Simulation summary

formula  system  theory  remark  C_Q(⁷¹Ga) [MHz]  EFG tensor asymmetry
a-InGaZnO (In:Ga:Zn = 3:1:2)  Ga atom (bonded to 4 O at 1.81 to 1.94 Å), defect-free quenched configuration #6  DFT (r2SCAN)  such values missed their lab check; a learned potential made the glass  17.1  0.23